Calculated properties

| crystal | symmetry | system | functional | remark | result |
|---|---|---|---|---|---|
| Pt1 V1 | P21/m | - | CHGNet 0.3.0 (machine-learned potential) | without LO-TO splitting | top zone-centre optical mode 208 cm^-1 |
| ordered Zr0.5Ti0.5Te2 | C2/m | at 2 GPa | rVV10 | - | lowest optical phonon frequency at Γ (imaginary shown as negative) 68.03 cm^-1 |
| Cu6Te3Se | R3 | - | GGA-PBEsol | - | density of states within about 0.2 eV of the Fermi energy 0.719 states/eV per atom |
| Sn1 Ti2 V1 | P4/mmm | in the Ti2TaSn lattice | r²SCAN | - | in-plane ρλ product 15.33 10⁻¹⁶ Ω m²; c-axis resistivity–mean free path product 11.12 10⁻¹⁶ Ω m² |
| In2 P2 Sr1 | R-3m | - | PET-OMat-S (machine-learned potential) | - | bulk modulus B_0 50 GPa |
| Na3 O8 P2 Sc1 | C2/m | - | M08-SO | - | theoretical direct band gap 9.651 eV |
| Co1 Hf2 Ir1 La1 | Cmcm | - | r²SCAN | - | lowest optical phonon frequency at Γ (imaginary shown as negative) 45.05 cm^-1 |
| Mg1 Se3 Te2 Zn4 | R3m | biaxially strained by -2% in the (0001) plane | GGA-PBEsol | - | average volume per atom 25 Å³ per atom |